Calculated properties

gaseous GaMeI2, name: diiodo(methyl)gallium by binary-encounter-Bethe (BEB) theory on G0W0 levels//ωB97X-D3(BJ) (remark: not checked against measurements) → total EI cross section (10 eV) 0.140 Å², total EI cross section (12 eV) 1.85 Å², total EI cross section (15 eV) 4.78 Å², total EI cross section (20 eV) 9.04 Å², total EI cross section (30 eV) 14.0 Å², total EI cross section (50 eV) 17.0 Å²
(0001) face of beta-Si3N4 carrying 6.0 NH2 sites and 6.0 NH sites per nm², band of the symmetric N-H stretch of weakly hydrogen-bonded NH2 bonded to Hf and Si (2 modes per cell) at the reacting site after the step N-H* + N-Hf(NH2)3* → (N)2Hf(NH2)2* + NH3 (earlier: HfCl4 binds at N-H and loses Cl as HCl, then NH3 replaces the grafted group's Cl with NH2, releasing HCl (three times)), 1.5 nm² surface cell by PBEsol (remark: not checked against measurements; the product may have lower forms) → out-of-plane IR intensity per cell 9.5 km/mol
clean Si0.25Ge0.75(001)(2×1), band of the scissor of AsH2 bonded to Si (one mode per cell) at the reacting site after the step AsH3(g) → AsH2* + H* (at the two atoms of one dimer (bare Si and bare Si)), 2.5 nm² surface cell by r2SCAN+rVV10 (remark: not checked against measurements; the product may have lower forms) → out-of-plane IR intensity per cell 0.9 km/mol
Si4O5N2 layer on the (001) surface of silicon, Si atom (bonded to 1 O at 1.61 Å, 1 H at 1.80 Å and 2 Si at 2.35 to 2.39 Å; 2.0 Å from the defect's centre; 1.0 Å into the Si from the interface) at a regular Si-Si bond with added F (charge +1; 0.9 Å into the Si from the interface) in a stack by HSE06 ΔSCF (remark: atoms' shifts narrowly missed their lab check; one small model of the interface; the frozen core made Si's shifts 12% too large in test molecules) → ΔBE(Si 2p) vs. the interior mean of defect-free Si 2.61 eV